formula  system  functional  remark  initial-state contribution to the mean oxygen 1s binding-energy shift from the same atoms in the absence of the defect [eV]
amorphous InGaZnO4  11 non-hydroxyl O atoms (those within 4 Å of the defect) at interstitial H (charge -1; as a hydroxyl; nearest metals Ga at 2.4 Å, In at 2.5 Å, In at 2.7 Å, In at 2.9 Å and In at 3.1 Å)  DFT-r2SCAN  not checked against measurements; a learned potential made the glass; metals trap two of the electrons, and in HSE06 such forms are almost never as stable as charge +1; includes a lasting rearrangement of the glass; without the cell's charged background, about 0.2 eV higher per unit of positive charge  0.10